formula  system  theory  remark  thermodynamic charge-state transition energy (+2/+1) measured from the valence band top of amorphous ZrO2 [eV]
oxygen vacancy near the a-ZrO2/a-Al2O3 interface  within non-crystalline Al2O3, 0.1 Å from interface no. 1  TASK  one site in one model; a metastable level in HSE06; includes a wider rearrangement of the stack; a lower structure may be missing; the same calculation in HSE06 missed its lab check  4.40